{"formula": "the reaction Si2H6* → 2 SiH3* on Ru(10-15) precovered with 2.4 Me-amd per nm²", "case": "1.69 nm² cell, Me-amd: N,N'-dimethylacetamidinate", "xc": "optB88-vdW//rev-vdW-DF2", "remark": "the same calculation in rev-vdW-DF2 missed its lab check on clean surfaces' barriers; the barrier may be far too high, as the path may not begin at the reactant's lowest pose; any barrier to entering the layer is left out; only an estimate, as no saddle converged", "energy of the transition state relative to the gas-phase reactant [eV]": -2.94}
{"formula": "amorphous indium gallium zinc oxide with an atomic ratio of In:Ga:Zn = 1:4:1", "case": "Ga atom (bonded to 4 O; 3.93 Å from the defect) at an O vacancy (charge +2; the missing O was bonded to 2 Ga and 1 Zn; nearest metals Ga at 1.9 Å, Zn at 2.1 Å, Ga at 2.6 Å, Ga at 3.4 Å and Ga at 3.4 Å)", "xc": "r2SCAN", "remark": "not checked against measurements; a learned potential made the glass; includes a lasting rearrangement of the glass; without the cell's charged background, about 0.2 eV higher per unit of positive charge; with the core hole its sign may differ", "initial-state Ga 1s binding-energy shift (relative to its element's mean in the defect-free film) [eV]": 0.01, "initial-state Ga 1s binding-energy shift (relative to the same atom without the defect) [eV]": -0.14}
{"formula": "intermediate species in the vapor-phase ligand exchange of In(C2H5)2F with Zn(C2H5)2 producing In(C2H5)3 and Zn(C2H5)F", "case": "in the singlet state, with the new bonds and those yet to be cleaved", "xc": "ωB97X-D3(BJ)", "In-F distance (bond that the reaction breaks) [Å]": 2.13, "In-F Mayer bond order (bond that the reaction breaks)": 0.30, "Zn-C distance (bond that the reaction breaks) [Å]": 2.11, "Zn-C Mayer bond order (bond that the reaction breaks)": 0.75, "In-C distance (bond that the reaction forms) [Å]": 2.48, "In-C Mayer bond order (bond that the reaction forms)": 0.24}
{"formula": "gaseous PtOBr2", "case": "name: dibromooxoplatinum", "xc": "binary-encounter-Bethe (BEB) theory on G0W0 levels//ωB97X-D3(BJ)", "remark": "not checked against measurements; a ground state's spin is unsure", "total electron-impact ionization cross section at 70 eV [Å²]": 15.4, "total electron-impact ionization cross section at 100 eV [Å²]": 14.9, "total electron-impact ionization cross section at 200 eV [Å²]": 11.8, "total electron-impact ionization cross section at 500 eV [Å²]": 6.92, "total electron-impact ionization cross section at 1000 eV [Å²]": 4.20}
{"formula": "InP", "sg": "F-43m", "case": "S on P's site at the In core of the Lomer edge dislocation, Burgers vector 1/2⟨110⟩, line along ⟨110⟩, glide plane (001), core structure: 5/7 ring, one defect per 16.7 Å of line", "xc": "dielectric-dependent r2SCAN hybrid on r2SCAN geometries", "remark": "the same calculation in r2SCAN missed its lab check in Si; includes the potential of a charged line, which depends on the cell; the crystal between the cell's cores is strongly sheared", "binding energy to the dislocation (positive if they attract, charge +1) [eV]": 0.88}
{"formula": "cubic RuTi", "sg": "No. 221", "case": "potassium diffusion via vacancies, substituting for Ti, as a complex with a vacant Ti site", "xc": "RPBE on r2SCAN geometries", "remark": "not checked against measurements; an upper bound; activation energies built on it missed their lab check", "migration barrier (in all three dimensions) [eV]": 2.52, "top of the highest hop in which the guest moves (above the lowest guest-vacancy pair) [eV]": 0.67}
{"formula": "C", "sg": "Fd-3m", "case": "Pd on C's site, charge -2, spin 1, about C3v symmetry", "xc": "HSE06", "net spin on all the C atoms [electrons]": 1.35, "net spin on all the Pd atoms [electrons]": 0.65}
{"formula": "gas-phase ligand-exchange reaction Pt(CH3)Cl(CO)2 + Al(CH3)3 → Pt(CH3)2(CO)2 + Al(CH3)2Cl", "xc": "r2SCAN-D4//ωB97X-D3(BJ)", "remark": "not checked against measurements", "activation enthalpy at 298 K (from separated reactants, singlet path) [kJ/mol]": -23.8}
{"formula": "tetragonal dititanium nitride (Ti2N)", "sg": "No. 136", "case": "substitutional indium on the titanium site, element-rich limits at μi = μi(pure element) or where a vacancy formation energy reaches zero, other compounds neglected", "xc": "PBEsol on r2SCAN geometries", "remark": "not checked against measurements", "solution energy (Ti-rich, In from bulk In) [eV]": 3.93, "solution energy (N-rich, In from bulk In) [eV]": 1.72}
{"formula": "alpha-quartz GeO2", "sg": "P3121", "case": "Al on Ge's site, net spin 1 μB at charge 0 and 0 μB at charge -1", "xc": "HISS", "remark": "the carrier changes its orbital on the way; such barriers missed their lab check, and real ones can be far lower", "classical capture barrier from the configuration-coordinate curves (electron capture at charge 0) [eV]": 1.39, "Marcus capture barrier (electron capture at charge 0) [eV]": 1.92, "Marcus capture barrier (hole capture at charge -1) [eV]": 0.08}
{"formula": "monoclinic zirconium oxide", "case": "substitutional vanadium on the zirconium site, charge 0, spin 1/2, about C1 symmetry, nucleus: Zr with 7 O at 2.07 to 2.28 Å, 3.31 Å from the atom with the most spin", "xc": "DD-PBE0 on HSE06 geometries", "remark": "hardly checked against measurements for such a metal; the isotropic part is numerically unsure by about 3 MHz; the isotropic part lacks core polarization", "isotropic ⁹¹Zr hyperfine coupling a [MHz]": -7.72}
{"formula": "In on Ru's site in amorphous Ru37Ta37N26", "case": "mean over sites", "xc": "PBEsol on r2SCAN geometries", "remark": "not checked against measurements; a learned potential made the glass; only 2 sites gave a value", "substitution energy (against bulk In and bulk Ru) [eV]": 0.70}
{"formula": "gaseous Mo(CO)3(NH3)", "case": "name: amminetricarbonylmolybdenum", "xc": "binary-encounter-Bethe (BEB) theory on G0W0 levels//ωB97X-D3(BJ)", "remark": "not checked against measurements", "electron-impact ionization rate coefficient (Maxwellian electrons, kT = 2 eV) [m³/s]": 1.6e-15, "electron-impact ionization rate coefficient (Maxwellian electrons, kT = 3 eV) [m³/s]": 8.1e-15, "electron-impact ionization rate coefficient (Maxwellian electrons, kT = 5 eV) [m³/s]": 3.7e-14, "electron-impact ionization rate coefficient (Maxwellian electrons, kT = 10 eV) [m³/s]": 1.5e-13}
{"formula": "w-aluminium nitride", "case": "substitutional antimony on the nitrogen site, charge -1, spin 1/2, about Cs symmetry, nucleus: Sb with 4 Al at 2.36 to 2.41 Å, part of the defect, 2.41 Å from the atom with the most spin", "xc": "HSE06", "remark": "the isotropic part lacks core polarization", "isotropic ¹²¹Sb hyperfine coupling a [MHz]": -15.0, "axial ¹²¹Sb hyperfine coupling b (A∥ = a + 2b) [MHz]": 0.55}
{"formula": "Si(110):H (1 H per top Si) after H → F exchange at 9.6 sites/nm²", "case": "recoil ejection of F from the surface, PKA: F with 1 F–Si bond to the surface, depth from topmost atom: 0.05 Å, direction: outward normal, cell: 1.25 nm², temperature: 0 K", "xc": "PBEsol on r2SCAN geometries", "remark": "the same calculation in r2SCAN missed its lab check on differences between elements' cohesive energies", "frozen-atom removal energy (to take neutral F far away with every atom frozen) [eV]": 6.00}
{"formula": "amorphous indium gallium zinc oxide with an atomic ratio of In:Ga:Zn = 2:1:3", "case": "O atom (bonded to 1 In and 3 Zn; 3.83 Å from the defect) at interstitial H (charge -1; as a hydroxyl; nearest metals Zn at 2.1 Å, Zn at 2.3 Å, Zn at 2.4 Å, In at 2.5 Å and In at 2.7 Å)", "xc": "HSE06 on r2SCAN geometries", "remark": "such values missed their lab check; a learned potential made the glass; the structure isn't a minimum in HSE06; metals trap two of the electrons, and in HSE06 such forms are almost never as stable as charge +1; includes a lasting rearrangement of the glass; the sign means little, as η is near 1", "quadrupole coupling C_Q of ¹⁷O [MHz]": -1.66}
{"formula": "amorphous gallium-zinc oxide (2:1 Ga:Zn)", "case": "Ga atom (bonded to 4 O; 3.50 Å from the defect) at an O vacancy (charge 0; the missing O was bonded to 2 Ga and 2 Zn; nearest metals Ga at 1.6 Å, Ga at 1.8 Å, Zn at 2.5 Å, Zn at 2.6 Å and Zn at 2.8 Å)", "xc": "r2SCAN", "remark": "not checked against measurements; a learned potential made the glass; with the core hole its sign may differ", "initial-state Ga 1s binding-energy shift (relative to its element's mean in the defect-free film) [eV]": -0.29, "initial-state Ga 1s binding-energy shift (relative to the same atom without the defect) [eV]": -0.01}
{"formula": "Hf0.75Zr0.25O2:Ge (Pca2₁, Ge on 3.12% of cation sites)", "case": "zero stress, one Hf23Zr8GeO64 SQS supercell, best unconstrained minimum-energy path found for switching 32 f.u.", "xc": "HSE06 on r2SCAN+rVV10 geometries", "remark": "not checked against measurements", "switching barrier [meV per formula unit]": 35.8}
{"formula": "amorphous SiBCN containing 8 atomic percent hydrogen (modeled as Si28B24N54C8H10)", "case": "reaction Si-C + CH3OH → Si-OCH3 + H-C of one molecule with one Si-C bond, 3 typical bonds, averaged", "xc": "PBE0-D3(BJ) on r2SCAN+rVV10 geometries", "remark": "the same calculation in r2SCAN+rVV10 missed its lab check on reaction energies; the glass is a bond-switching model; this glass's gap and easiest reactions may be those of defects; many such bonds gave no path; at some sites the attacked bond doesn't fully break", "reaction energy (from the free gas and the empty glass, negative if favourable) [eV]": 2.75}
{"formula": "PtSSe (Se-Pt-S from the bottom) on PtSe2 bilayer in AbC AbC stacking", "case": "bottom-up stacking notation, uppercase anions, strained into a commensurate 1×1 cell", "xc": "optB86b-vdW", "remark": "not checked against measurements; sensitive to the choice of valence shells", "interlayer spacing between the facing atomic planes [Å]": 2.701}
{"formula": "CH3OH(ads) → CH2OH(ads) + H(ads) on Me-amd-precovered (2.5 nm⁻²) Rh(111)", "case": "1.57 nm² cell, Me-amd: N,N'-dimethylacetamidinate", "xc": "RPBE//rev-vdW-DF2", "activation barrier from the adsorbed reactant [eV]": 1.17, "reverse activation barrier from the separately adsorbed products [eV]": 0.67}
{"formula": "TiO2(001) (anatase, initially bare) after HF adsorption to a surface coverage of 10.9 per square nanometer", "case": "1.28 nm² supercell", "xc": "r2SCAN+rVV10", "remark": "a rebuilt layer, which a real surface needn't reach; the starting surface has a lower form", "mean Bader charge (added H bonded to 1 O) [e]": 0.64, "mean H-O bond length (added H bonded to 1 O) [Å]": 0.993}
{"formula": "2×1-reconstructed silicon (001) surface passivated with hydrogen", "case": "reaction Ga(CH3)3(g) + H* → Ga(CH3)2* + CH4(g) (exchange with a surface group; the two bonds swap partners) at a surface Ge atom next to Ge, cell area 2.36 nm²", "xc": "transition-state theory on HSE06-D3(BJ)//r2SCAN+rVV10", "remark": "not checked against measurements", "log10 of the rate constant of crossing the barrier in s⁻¹ (from the adsorbed state, 800 °C)": 7.6, "log10 of the rate constant of crossing the barrier in s⁻¹ (from the adsorbed state, 1000 °C)": 8.3}
{"formula": "a single Al adatom at an A step (with a square microfacet) of Au(111)", "xc": "transition-state theory on RPBE with r2SCAN+rVV10's prefactor", "remark": "the same calculation in r2SCAN+rVV10 missed its lab check on barriers; a lower site may have been missed; the adatom is metastable, as it's lower once it enters or rearranges the surface; only a scale, as the barrier is under 3 kT", "rate per path of hopping on the terrace (25 °C) [s⁻¹]": 4.3e+11, "rate per path of hopping on the terrace (100 °C) [s⁻¹]": 6.6e+11, "rate per path of hopping on the terrace (250 °C) [s⁻¹]": 1.1e+12, "rate per path of hopping on the terrace (400 °C) [s⁻¹]": 1.4e+12}